First-principles data

- amorphous SiO2 with 4.1 OH groups/nm², C atom (bonded to 3 H and C; one of 4 alike) of intact adsorbed Hf(OEt)4, adsorbate coverage of 0.34 per nm²: PBEsol ΔSCF on r2SCAN+rVV10 geometries (remark: not checked against measurements; one small patch, and a learned potential made the glass; the surface is metastable, as it has a lower form; at best metastable, as a reacted form is lower) core-level C 1s binding-energy shift (relative to C bonded to 3 H and C in gaseous Hf(OEt)4) -0.40 eV